r²SCAN+rVV10 with HSE06 band edges gives a vertical SnSb₂Te₄/MoSi₂N₄ heterostructure of monolayers (remark: this method failed a lab check: barrier for holes) a VBO (MoSi₂N₄ − SnSb₂Te₄) of -1.04 eV.